Q: What does anisotropic Eliashberg theory in PBEsol give for RuPtIn2Sn2 [R-3m, rhombohedral]?
A: The Tc (aniso. Eliashberg) is 2.4 K.

Task: estimate the anisotropic Eliashberg theory in PBEsol result for L12 PdAu3 [Pm-3m].
Answer: Tc (aniso. Eliashberg) 0.0 K

Q: What does anisotropic Eliashberg theory in PBEsol give for LaB6 [Pm-3m, cubic]?
A: The Tc (aniso. Eliashberg) is 0.0 K.
In the lab, it shows a superconducting temperature of 0.122 K (inductive).

Task: estimate the anisotropic Eliashberg theory in PBEsol result for Pt5CdSb [P4/mmm].
Answer: Tc (aniso. Eliashberg) 0.0 K

Q: What does anisotropic Eliashberg theory in PBEsol give for Ti2MoPdCd [I4mm, tetragonal]?
A: The Tc (aniso. Eliashberg) is 0.2 K.

Q: What does anisotropic Eliashberg theory in PBEsol give for LuNiPb [F-43m, cubic]?
A: The Tc (aniso. Eliashberg) is 1.5 K.

Q: What does anisotropic Eliashberg theory in PBEsol give for TiTa2W [F-43m, cubic]?
A: The Tc (aniso. Eliashberg) is 10.4 K.

Task: estimate the anisotropic Eliashberg theory in PBEsol result for YbAg [Pm-3m].
Answer: Tc (aniso. Eliashberg) 0.0 K

Task: estimate the anisotropic Eliashberg theory in PBEsol result for HfZrN [P3m1, trigonal].
Answer: Tc (aniso. Eliashberg) 5.9 K

Q: What does anisotropic Eliashberg theory in PBEsol give for LiCaCu2As2 [P-3m1, trigonal]?
A: The Tc (aniso. Eliashberg) is 0.0 K.

Q: What does anisotropic Eliashberg theory in PBEsol give for YZn5 [P6/mmm, hexagonal]?
A: The Tc (aniso. Eliashberg) is 0.4 K.

Task: estimate the anisotropic Eliashberg theory in PBEsol result for RbRh2Sb2 [I4/mmm].
Answer: Tc (aniso. Eliashberg) 0.0 K